DFT results

We ran GGA-PBEsol on a (110) slab of zircon-type hafnium(IV) silicate (9.3 Å slab) and found that its calculated minimum direct band gap is 4.491 eV.
When a (001) slab of yttrium orthoniobate (P2/c) (10.6 Å slab) is calculated with GGA-PBE, the electron affinity (EA) is 3.69 eV.